DFT results

compound, case, functional, remark, "shortest O-H···N hydrogen bond length, from surface H to acceptor N [Å]", "largest Zr-N bond length change, adsorbed minus free molecule [Å]", "largest C-N bond length change, adsorbed minus free molecule [Å]"
Zr(NEtMe)4 adsorbed on amorphous SiO2 with 4.1 OH per nm², "non-dissociative adsorption, θ = 0.69 nm⁻²", r²SCAN+rVV10, "one small patch, and a learned potential made the glass; the surface is metastable, as it has a lower form; at best metastable, as a reacted form is lower in r2SCAN+rVV10", 1.60, 0.086, 0.023